Calculated properties

| Compound | Symmetry | Case | Theory | V/N [Å³ per atom] |
|---|---|---|---|---|
| ordered Mg₀.₂₅Cd₀.₅Hg₀.₂₅Se | I4̄2m, #121 | +1.2% biaxial strain parallel to (001) | OFR2 | 27.9 |